Compound & System & Method & Remark & Result \\
\hline
pair of neutral P and Ar atoms in vacuum & vs. Ecm, classical scattering on the repulsive part of V(r), lowest state found & scalar-relativistic r²SCAN & not checked against measurements & transport cross-section σtr at E = 100 eV 3.37 Å²; transport cross-section σtr at E = 300 eV 1.86 Å²; transport cross-section σtr at E = 1000 eV 0.796 Å²; transport cross-section σtr at E = 3000 eV 0.340 Å² \\
an isolated pair of neutral Sr and Pb atoms & lowest electronic state found, classical scattering by the repulsive part of the potential, by centre-of-mass energy & scalar-relativistic r²SCAN & not checked against measurements & transport cross-section σtr at E = 100 eV 5.79 Å²; transport cross-section σtr at E = 300 eV 3.62 Å²; transport cross-section σtr at E = 1000 eV 2.05 Å²; transport cross-section σtr at E = 3000 eV 1.12 Å² \\
pair of neutral Ge and Tl atoms in vacuum & vs. Ecm, classical scattering on the repulsive part of V(r), lowest state found & scalar-relativistic Hartree-Fock & not checked against measurements & transport cross-section σtr at E = 100 eV 4.93 Å²; transport cross-section σtr at E = 300 eV 3.21 Å²; transport cross-section σtr at E = 1000 eV 1.82 Å²; transport cross-section σtr at E = 3000 eV 0.999 Å² \\
an isolated pair of neutral Ti and Sn atoms & lowest electronic state found, classical scattering by the repulsive part of the potential, by centre-of-mass energy & scalar-relativistic LDA & not checked against measurements & transport cross-section σtr at E = 100 eV 4.51 Å²; transport cross-section σtr at E = 300 eV 2.73 Å²; transport cross-section σtr at E = 1000 eV 1.42 Å²; transport cross-section σtr at E = 3000 eV 0.731 Å² \\
an isolated pair of neutral P and Y atoms & lowest electronic state found, classical scattering by the repulsive part of the potential, by centre-of-mass energy & scalar-relativistic CCSD(T) & not checked against measurements; less sure, as one determinant describes the pair poorly & transport cross-section σtr at E = 100 eV 3.99 Å²; transport cross-section σtr at E = 300 eV 2.35 Å²; transport cross-section σtr at E = 1000 eV 1.11 Å²; transport cross-section σtr at E = 3000 eV 0.529 Å² \\
pair of neutral Si and As atoms in vacuum & vs. Ecm, classical scattering on the repulsive part of V(r), lowest state found & scalar-relativistic r²SCAN & not checked against measurements & transport cross-section σtr at E = 100 eV 3.29 Å²; transport cross-section σtr at E = 300 eV 1.89 Å²; transport cross-section σtr at E = 1000 eV 0.965 Å²; transport cross-section σtr at E = 3000 eV 0.447 Å² \\
pair of neutral Fe and Se atoms in vacuum & vs. Ecm, classical scattering on the repulsive part of V(r), lowest state found & scalar-relativistic Hartree-Fock & not checked against measurements & transport cross-section σtr at E = 100 eV 3.81 Å²; transport cross-section σtr at E = 300 eV 2.35 Å²; transport cross-section σtr at E = 1000 eV 1.25 Å²; transport cross-section σtr at E = 3000 eV 0.621 Å² \\
pair of neutral Zn and Ta atoms in vacuum & vs. Ecm, classical scattering on the repulsive part of V(r), lowest state found & scalar-relativistic PBE0 & not checked against measurements & transport cross-section σtr at E = 100 eV 4.34 Å²; transport cross-section σtr at E = 300 eV 2.78 Å²; transport cross-section σtr at E = 1000 eV 1.60 Å²; transport cross-section σtr at E = 3000 eV 0.903 Å² \\
pair of neutral Cl and Ar atoms in vacuum & vs. Ecm, classical scattering on the repulsive part of V(r), lowest state found & scalar-relativistic PBE0 & not checked against measurements & transport cross-section σtr at E = 100 eV 3.43 Å²; transport cross-section σtr at E = 300 eV 1.98 Å²; transport cross-section σtr at E = 1000 eV 0.860 Å²; transport cross-section σtr at E = 3000 eV 0.370 Å² \\
pair of neutral Al and K atoms in vacuum & vs. Ecm, classical scattering on the repulsive part of V(r), lowest state found & scalar-relativistic ωB97M-V & not checked against measurements & transport cross-section σtr at E = 100 eV 3.37 Å²; transport cross-section σtr at E = 300 eV 1.72 Å²; transport cross-section σtr at E = 1000 eV 0.749 Å²; transport cross-section σtr at E = 3000 eV 0.316 Å² \\
pair of neutral Zr and Lu atoms in vacuum & vs. Ecm, classical scattering on the repulsive part of V(r), lowest state found & scalar-relativistic Hartree-Fock & not checked against measurements & transport cross-section σtr at E = 100 eV 5.02 Å²; transport cross-section σtr at E = 300 eV 3.21 Å²; transport cross-section σtr at E = 1000 eV 1.83 Å²; transport cross-section σtr at E = 3000 eV 1.02 Å² \\
an isolated pair of neutral Zn atoms & lowest electronic state found, classical scattering by the repulsive part of the potential, by centre-of-mass energy & scalar-relativistic PBE0 & not checked against measurements & transport cross-section σtr at E = 100 eV 3.64 Å²; transport cross-section σtr at E = 300 eV 2.29 Å²; transport cross-section σtr at E = 1000 eV 1.22 Å²; transport cross-section σtr at E = 3000 eV 0.615 Å² \\
pair of neutral Mn and Cs atoms in vacuum & vs. Ecm, classical scattering on the repulsive part of V(r), lowest state found & scalar-relativistic r²SCAN & not checked against measurements & transport cross-section σtr at E = 100 eV 4.51 Å²; transport cross-section σtr at E = 300 eV 2.80 Å²; transport cross-section σtr at E = 1000 eV 1.51 Å²; transport cross-section σtr at E = 3000 eV 0.792 Å² \\
pair of neutral Ba and Pb atoms in vacuum & vs. Ecm, classical scattering on the repulsive part of V(r), lowest state found & scalar-relativistic CCSD(T) & not checked against measurements; less sure, as one determinant describes the pair poorly & transport cross-section σtr at E = 1000 eV 2.40 Å²; transport cross-section σtr at E = 3000 eV 1.33 Å² \\
pair of neutral Cr and Sb atoms in vacuum & vs. Ecm, classical scattering on the repulsive part of V(r), lowest state found & scalar-relativistic PBE0 & not checked against measurements & transport cross-section σtr at E = 100 eV 4.61 Å²; transport cross-section σtr at E = 300 eV 2.82 Å²; transport cross-section σtr at E = 1000 eV 1.46 Å²; transport cross-section σtr at E = 3000 eV 0.766 Å² \\
pair of neutral Sr and Y atoms in vacuum & vs. Ecm, classical scattering on the repulsive part of V(r), lowest state found & scalar-relativistic CCSD(T) & not checked against measurements; less sure, as one determinant describes the pair poorly & transport cross-section σtr at E = 100 eV 5.23 Å²; transport cross-section σtr at E = 300 eV 3.15 Å²; transport cross-section σtr at E = 1000 eV 1.62 Å² \\